Computed values

When CH$_3$CH$_2$CH$_3$ on Ru(10$\bar{1}$5) is calculated with rev-vdW-DF2, the change in zero-point vibrational energy (ZPVE) upon adsorption is -0.02 eV, the total net Bader charge summed over the adsorbate atoms is 0.04 e, the adsorbate-induced work function change, one adsorbate per 1.35 nm² is -0.67 eV and the maximum harmonic vibrational wavenumber of the adsorbate is 3002 cm^-1.
We ran rev-vdW-DF2 on BH$_2$OCH(CH$_2$N(CH$_3$)$_2$)(CH$_3$) on a (111)-oriented Cu surface and found that its change in zero-point vibrational energy (ZPVE) upon adsorption is -0.09 eV, its total net Bader charge summed over the adsorbate atoms is -0.22 e, its adsorbate-induced work function change, one adsorbate per 0.9 nm² is -1.26 eV and its maximum harmonic vibrational wavenumber of the adsorbate is 3056 cm^-1.
When F(ads) on Mo(321) is calculated with rev-vdW-DF2, the change in zero-point vibrational energy (ZPVE) upon adsorption is 0.05 eV, the total net Bader charge summed over the adsorbate atoms is -0.71 e, the adsorbate-induced work function change, one adsorbate per 1.11 nm² is 0.17 eV and the maximum harmonic vibrational wavenumber of the adsorbate is 412 cm^-1.
When the Al(CH$_3$CH(CH$_2$)CH$_3$)2Cp adsorbate on the (110) face of RhAl terminated by aluminum and rhodium is calculated with rev-vdW-DF2 (remark: some starts fell apart, so it may be short-lived), the change in zero-point vibrational energy (ZPVE) upon adsorption is -0.09 eV, the total net Bader charge summed over the adsorbate atoms is -0.35 e, the adsorbate-induced work function change, one adsorbate per 1.77 nm² is -0.52 eV and the maximum harmonic vibrational wavenumber of the adsorbate is 3100 cm^-1.
We ran rev-vdW-DF2 on SiH2I2 adsorbed on Si-terminated tetragonal MoSi2(112) and found that its change in zero-point vibrational energy (ZPVE) upon adsorption is 0.01 eV, its total net Bader charge summed over the adsorbate atoms is 0.06 e, its adsorbate-induced work function change, one adsorbate per 1.24 nm² is -0.44 eV and its maximum harmonic vibrational wavenumber of the adsorbate is 2187 cm^-1.
When OCHCHCO on Co(0001) is calculated with rev-vdW-DF2, the change in zero-point vibrational energy (ZPVE) upon adsorption is 0.03 eV, the total net Bader charge summed over the adsorbate atoms is -1.23 e, the adsorbate-induced work function change, one adsorbate per 0.85 nm² is -0.40 eV and the maximum harmonic vibrational wavenumber of the adsorbate is 3033 cm^-1.
When SiCl3N(C(CH3)(NCH3))(CH3) adsorbed on Ru/Si-terminated CsCl-type RuSi(110) is calculated with rev-vdW-DF2 (remark: an adsorbed state has a lower form, perhaps behind a barrier; a lower, chelated state may have been missed), the change in zero-point vibrational energy (ZPVE) upon adsorption is 0.02 eV, the total net Bader charge summed over the adsorbate atoms is 0.03 e, the adsorbate-induced work function change, one adsorbate per 1.7 nm² is -0.89 eV and the maximum harmonic vibrational wavenumber of the adsorbate is 3026 cm^-1.
We ran rev-vdW-DF2 on CH$_3$NCH$_2$* on Si-terminated CoSi$_2$(111) and found that its change in zero-point vibrational energy (ZPVE) upon adsorption is 0.07 eV, its total net Bader charge summed over the adsorbate atoms is -1.16 e, its adsorbate-induced work function change, one adsorbate per 1.12 nm² is -0.66 eV and its maximum harmonic vibrational wavenumber of the adsorbate is 3010 cm^-1.
We ran rev-vdW-DF2 on Al(N(CH3)2)Br2 adsorbed on Al-terminated Al3Ti(110) and found that its change in zero-point vibrational energy (ZPVE) upon adsorption is 0.02 eV, its total net Bader charge summed over the adsorbate atoms is -1.12 e, its adsorbate-induced work function change, one adsorbate per 1.4 nm² is 0.12 eV and its maximum harmonic vibrational wavenumber of the adsorbate is 3005 cm^-1.
When the SiH$_3$N(C(CH$_3$)(NCH$_3$))(CH$_3$) adsorbate on the Ni-terminated δ-Ni$_2$Si(100) slab (bulk lattice constants b < a < c) is calculated with rev-vdW-DF2 (remark: some starts fell apart, so it may be short-lived), the change in zero-point vibrational energy (ZPVE) upon adsorption is 0 eV, the total net Bader charge summed over the adsorbate atoms is 0.00 e, the adsorbate-induced work function change, one adsorbate per 1.05 nm² is -1.26 eV and the maximum harmonic vibrational wavenumber of the adsorbate is 3063 cm^-1.
We ran rev-vdW-DF2 on AlBr$_3$* on γ-TiAl(110) with Al termination and found that its change in zero-point vibrational energy (ZPVE) upon adsorption is 0 eV, its total net Bader charge summed over the adsorbate atoms is -1.30 e, its adsorbate-induced work function change, one adsorbate per 1.37 nm² is 0.46 eV and its maximum harmonic vibrational wavenumber of the adsorbate is 317 cm^-1.
We ran rev-vdW-DF2 on BHCl$_2$ on Ir(111) (remark: some starts fell apart, so it may be short-lived) and found that its change in zero-point vibrational energy (ZPVE) upon adsorption is 0.01 eV, its total net Bader charge summed over the adsorbate atoms is -0.16 e, its adsorbate-induced work function change, one adsorbate per 1.03 nm² is -0.21 eV and its maximum harmonic vibrational wavenumber of the adsorbate is 2536 cm^-1.
We ran rev-vdW-DF2 on HI adsorbed on Mo/N-terminated β-Mo2N(001) and found that its change in zero-point vibrational energy (ZPVE) upon adsorption is 0 eV, its total net Bader charge summed over the adsorbate atoms is -0.17 e, its adsorbate-induced work function change, one adsorbate per 1.08 nm² is -0.14 eV and its maximum harmonic vibrational wavenumber of the adsorbate is 1406 cm^-1.
We ran rev-vdW-DF2 on SiF$_3$N(CH$_3$)$_2$ adsorbed on the (131) surface of C54-phase TiSi$_2$ with mixed Si/Ti termination (lattice parameters a < b < c) and found that its change in zero-point vibrational energy (ZPVE) upon adsorption is 0.03 eV, its total net Bader charge summed over the adsorbate atoms is -0.10 e, its adsorbate-induced work function change, one adsorbate per 1.11 nm² is -0.51 eV and its maximum harmonic vibrational wavenumber of the adsorbate is 3031 cm^-1.
When C2H6 adsorbed on Rh(211) is calculated with rev-vdW-DF2, the change in zero-point vibrational energy (ZPVE) upon adsorption is -0.02 eV, the total net Bader charge summed over the adsorbate atoms is 0.04 e, the adsorbate-induced work function change, one adsorbate per 1.07 nm² is -0.57 eV and the maximum harmonic vibrational wavenumber of the adsorbate is 3028 cm^-1.
We ran rev-vdW-DF2 on CH$_3$Cl* on Si-terminated NbSi$_2$(10$\bar{1}$2) and found that its change in zero-point vibrational energy (ZPVE) upon adsorption is 0.03 eV, its total net Bader charge summed over the adsorbate atoms is -0.03 e, its adsorbate-induced work function change, one adsorbate per 1.53 nm² is -0.50 eV and its maximum harmonic vibrational wavenumber of the adsorbate is 3088 cm^-1.